DFT results

r2SCAN-D4/SMD//B3LYP-D4 predicts that the Si–N scission reaction between F⁻ and a water-solvated silicon nitride cluster (Si(OH)2F-NHSiH3) (3 further explicit waters, etchant at 1 mol/L, associative path) (remark: this method missed its lab check; ωB97M-V's Si-N barriers are far below those from measured etch rates) has a maximum Gibbs energy rise from the reactants or any minimum to a later transition state at 25 °C of 45.0 kJ/mol and a log10(k_Eyring/s⁻¹) per bond at 25 °C with 1 mol/L etchant of 4.9.

ωB97M-V/C-PCM//B3LYP-D4 predicts that the aqueous cleavage of the Si-C bond of SiF3-CH3 (a cluster model of a low-k organosilicate) by water (4 further explicit waters, in pure water, associative path) (remark: this method missed its lab check) has a maximum Gibbs energy rise from the reactants or any minimum to a later transition state at 25 °C of 159.7 kJ/mol and a log10 of the Eyring rate constant per bond (s⁻¹) in pure water at 25 °C of -15.2.

r2SCAN-D4/SMD//B3LYP-D4 predicts that OH⁻ attack on a SiH2(OH)-SnH3 cluster representing SiGeSn with Si–Sn bond rupture in aqueous medium (3 further explicit waters, etchant at 1 mol/L, an alternative to the lowest path found, direct path with no adduct) (remark: this method missed its lab check) has a maximum Gibbs energy rise from the reactants or any minimum to a later transition state at 25 °C of 54.0 kJ/mol.

DLPNO-CCSD(T)/CBS//B3LYP-D4 plus ωB97M-V/SMD solvation predicts that the aqueous cleavage of the Si-O bond of Si(OSiH3)2(OH)-OH (a cluster model of SiO2) by F⁻ (3 further explicit waters, etchant at 1 mol/L, an alternative to the lowest path found, associative path) (remark: this method missed its lab check) has a maximum Gibbs energy rise from the reactants or any minimum to a later transition state at 25 °C of 98.2 kJ/mol.

r2SCAN-D4/SMD//B3LYP-D4 predicts that the aqueous cleavage of the Ge-Si bond of GeH-Si at a corner of a ten-atom cage cut from silicon and capped with H, as on a (111) face, with Si elsewhere (a cluster model of SiGe) by OH⁻ (3 further explicit waters, etchant at 1 mol/L, direct path with no adduct) (remark: this method missed its lab check; ωB97M-V's barriers for Ge and SiGe are far above those from measured etch rates) has a maximum Gibbs energy rise from the reactants or any minimum to a later transition state at 25 °C of 126.4 kJ/mol and a log10(k_Eyring/s⁻¹) per bond at 25 °C with 1 mol/L etchant of -9.4.

LC-ωPBE-D3(BJ)/SMD//B3LYP-D4 gives the aqueous oxidation of the Si-H bond of SiH-H on an edge of a ten-atom cage cut from silicon and capped with H, as on a (100) face (a cluster model of silicon) by H2O2 (3 further explicit waters, etchant at 1 mol/L, an alternative to the lowest path found, one-step oxidation) (remark: this method missed its lab check) a maximum Gibbs energy rise from the reactants or any minimum to a later transition state at 25 °C of 200.4 kJ/mol.

DLPNO-CCSD(T)/CBS//B3LYP-D4 plus ωB97M-V/SMD solvation gives the aqueous-phase hydrolysis of the B-O linkage by water in the B(OH)2-OB(OH)2 cluster representing B2O3 (3 further explicit waters, in pure water, an alternative to the lowest path found, associative path) (remark: this method missed its lab check) a maximum Gibbs energy rise from the reactants or any minimum to a later transition state at 25 °C of 55.5 kJ/mol.

LC-ωPBE-D3(BJ)/SMD//B3LYP-D4 gives Si-N bond breaking in silicon nitride (modeled by the cluster Si(NH2)3-N(SiH3)2) by an aqueous etchant of HF plus HCl (3 further explicit waters, etchant at 1 mol/L, its parts already together, associative path) (remark: this method missed its lab check; probably overstates the barrier, as another protonated group would leave first; ωB97M-V's Si-N barriers are far below those from measured etch rates) a maximum Gibbs energy rise from the reactants or any minimum to a later transition state at 25 °C of 79.0 kJ/mol and a log10(k_Eyring/s⁻¹) per bond at 25 °C with 1 mol/L pre-associated etchant of -1.0.

PBE0-D3(BJ)/SMD//B3LYP-D4 predicts that the Ge–H bond-breaking reaction between HF and the Ge(GeH3)F2–H cluster model of Ge in water (3 further explicit waters, etchant at 1 mol/L, associative path) (remark: this method missed its lab check; ωB97M-V's barriers for Ge and SiGe are far above those from measured etch rates) has a maximum Gibbs energy rise from the reactants or any minimum to a later transition state at 25 °C of 109.8 kJ/mol and a log10(k_Eyring/s⁻¹) per bond at 25 °C with 1 mol/L etchant of -6.4.

r2SCAN-D4/SMD//B3LYP-D4 predicts that the aqueous cleavage of the Sn-O bond of Sn(OH)3-OGa(OH)2(H2O) (a cluster model of an oxide of In, Ga, Zn or Sn, such as IGZO or ITO) by OH⁻ (3 further explicit waters, etchant at 1 mol/L, hydrolysis) (remark: this method missed its lab check; the metal has fewer neighbors than in many solids, so may react far more easily than its film; the metal may hold too few waters; ωB97M-V's barriers on metals are below measured ones; forms with a further bridge, which can be much lower, were left out) has a maximum Gibbs energy rise from the reactants or any minimum to a later transition state at 25 °C of 45.9 kJ/mol and a log10(k_Eyring/s⁻¹) per bond at 25 °C with 1 mol/L etchant of 4.7.

ωB97M-V/C-PCM//B3LYP-D4 gives the hydrolytic cleavage by H3O⁺(aq) of the Si–O bond in Si(OCH2CH3)3-OCH2CH3 (3 further explicit waters, etchant at 1 mol/L, an alternative to the lowest path found, associative path) (remark: this method missed its lab check; probably too high, as the hydronium must stay beside the bond) a maximum Gibbs energy rise from the reactants or any minimum to a later transition state at 25 °C of 81.8 kJ/mol.

LC-ωPBE-D3(BJ)/SMD//B3LYP-D4 predicts that the aqueous cleavage of the Si-O bond of Si(OH)2F-OSi(OH)3 (a cluster model of SiO2) by OH⁻ (4 further explicit waters, etchant at 1 mol/L, associative path) (remark: this method missed its lab check) has a maximum Gibbs energy rise from the reactants or any minimum to a later transition state at 25 °C of 38.5 kJ/mol and a log10(k_Eyring/s⁻¹) per bond at 25 °C with 1 mol/L etchant of 6.0.

DLPNO-CCSD(T)/CBS//B3LYP-D4 plus ωB97M-V/SMD solvation predicts that the aqueous cleavage of the Si-O bond of Si(OH)3-OSi(OH)3 (a cluster model of SiO2) by HF2⁻ (1 further explicit water, etchant at 1 mol/L, associative path) (remark: this method missed its lab check; with so few waters the separated reactants lie too high, so the etchant seems too reactive) has a maximum Gibbs energy rise from the reactants or any minimum to a later transition state at 25 °C of 37.0 kJ/mol and a log10(k_Eyring/s⁻¹) per bond at 25 °C with 1 mol/L etchant of 6.3.

ωB97M-V/C-PCM//B3LYP-D4 predicts that aqueous-phase Si–H bond breaking induced by HF2⁻ in the Si(GeH3)2F–H cluster representing SiGe (3 further explicit waters, etchant at 1 mol/L, an alternative to the lowest path found, associative path) (remark: this method missed its lab check; rough, as a constrained structure stands in for a saddle) has a maximum Gibbs energy rise from the reactants or any minimum to a later transition state at 25 °C of 64.6 kJ/mol.

LC-ωPBE-D3(BJ)/SMD//B3LYP-D4 predicts that the aqueous cleavage of the Si-N bond of Si(OSiH3)2(OH)-NHSiH3 (a cluster model of silicon oxynitride) by OH⁻ (3 further explicit waters, etchant at 1 mol/L, associative path) (remark: this method missed its lab check; ωB97M-V's Si-N barriers are far below those from measured etch rates) has a maximum Gibbs energy rise from the reactants or any minimum to a later transition state at 25 °C of 48.0 kJ/mol and a log10(k_Eyring/s⁻¹) per bond at 25 °C with 1 mol/L etchant of 4.4.

r2SCAN-D4/SMD//B3LYP-D4 gives the aqueous cleavage of the Si-N bond of Si(CH3)2(NH2)-NHSiH3 (a cluster model of SiCN) by water (3 further explicit waters, in pure water, direct path with no adduct) (remark: this method missed its lab check; a lower path may exist; ωB97M-V's Si-N barriers are far below those from measured etch rates) a maximum Gibbs energy rise from the reactants or any minimum to a later transition state at 25 °C of 110.3 kJ/mol and a log10 of the Eyring rate constant per bond (s⁻¹) in pure water at 25 °C of -6.5.

PBE0-D3(BJ)/SMD//B3LYP-D4 predicts that the aqueous cleavage of the Si-Ge bond of Si(GeH3)(OH)2-GeH3 (a cluster model of SiGe) by H3PO4 (3 further explicit waters, etchant at 1 mol/L, associative path) (remark: this method missed its lab check; ωB97M-V's barriers for Ge and SiGe are far above those from measured etch rates) has a maximum Gibbs energy rise from the reactants or any minimum to a later transition state at 25 °C of 74.7 kJ/mol and a log10(k_Eyring/s⁻¹) per bond at 25 °C with 1 mol/L etchant of -0.3.

PBE0-D3(BJ)/SMD//B3LYP-D4 predicts that Si-N bond breaking in silicon nitride (modeled by the cluster Si(NH2)3-NH2) by an aqueous etchant of HF plus HCl (3 further explicit waters, etchant at 1 mol/L, its parts already together, an alternative to the lowest path found, associative path) (remark: this method missed its lab check; ωB97M-V's Si-N barriers are far below those from measured etch rates) has a maximum Gibbs energy rise from the reactants or any minimum to a later transition state at 25 °C of 41.2 kJ/mol.

LC-ωPBE-D3(BJ)/SMD//B3LYP-D4 gives the aqueous cleavage of the Si-Cl bond of Si(OSiH3)3-Cl (a cluster model of SiO2 with leftover Cl) by acid hydrolysis with H3O⁺ (3 further explicit waters, etchant at 1 mol/L, associative path) (remark: this method missed its lab check; probably too high, as the hydronium must stay beside the bond) a maximum Gibbs energy rise from the reactants or any minimum to a later transition state at 25 °C of 82.7 kJ/mol and a log10(k_Eyring/s⁻¹) per bond at 25 °C with 1 mol/L etchant of -1.7.

ωB97M-V/C-PCM//B3LYP-D4 predicts that NH4⁺-assisted cleavage by F⁻ of the Si–O bond in a Si(OSiH3)(OH)2-OSiH3 cluster representing SiO2 in water (3 further explicit waters, etchant at 1 mol/L, its parts already together, associative path) (remark: this method missed its lab check) has a maximum Gibbs energy rise from the reactants or any minimum to a later transition state at 25 °C of 64.6 kJ/mol and a log10(k_Eyring/s⁻¹) per bond at 25 °C with 1 mol/L pre-associated etchant of 1.5.

DLPNO-CCSD(T)/CBS//B3LYP-D4 plus ωB97M-V/SMD solvation predicts that OH⁻ attack on a SiHF2-GeH3 cluster representing SiGe with Si–Ge bond rupture in aqueous medium (3 further explicit waters, etchant at 1 mol/L, associative path) (remark: this method missed its lab check; rough, as its top isn't a saddle; ωB97M-V's barriers for Ge and SiGe are far above those from measured etch rates) has a maximum Gibbs energy rise from the reactants or any minimum to a later transition state at 25 °C of 45.6 kJ/mol and a log10(k_Eyring/s⁻¹) per bond at 25 °C with 1 mol/L etchant of 4.8.

ωB97M-V/SMD//B3LYP-D4 predicts that the aqueous cleavage of the Si-O bond of SiF-O at a corner of the cage Si4O6, whose other corners bear H (a cluster model of SiO2) by H3PO4 (3 further explicit waters, etchant at 1 mol/L, associative path) (remark: this method missed its lab check) has a maximum Gibbs energy rise from the reactants or any minimum to a later transition state at 25 °C of 36.3 kJ/mol, a log10(k_Eyring/s⁻¹) per bond at 25 °C with 1 mol/L etchant of 6.4 and a common logarithm of the per-bond second-order rate constant k2 in L mol⁻¹ s⁻¹ (Eyring theory, 25 °C, infinite dilution) of 6.4.

ωB97M-V/SMD//B3LYP-D4 gives the aqueous cleavage of the Si-N bond of Si(OPO(OH)2)(OH)2-NHSiH3 (a cluster model of nitride in phosphoric acid) by HF (3 further explicit waters, etchant at 1 mol/L, associative path) (remark: this method missed its lab check; ωB97M-V's Si-N barriers are far below those from measured etch rates) a maximum Gibbs energy rise from the reactants or any minimum to a later transition state at 25 °C of 23.5 kJ/mol and a log10(k_Eyring/s⁻¹) per bond at 25 °C with 1 mol/L etchant of 8.7.

ωB97M-V/SMD//B3LYP-D4 predicts that aqueous Si–Si hydrolysis of the silicon model cluster SiHF2–SiH3 (3 further explicit waters, in pure water, associative path) (remark: this method missed its lab check) has a maximum Gibbs energy rise from the reactants or any minimum to a later transition state at 25 °C of 84.0 kJ/mol and a log10 of the Eyring rate constant per bond (s⁻¹) in pure water at 25 °C of -1.9.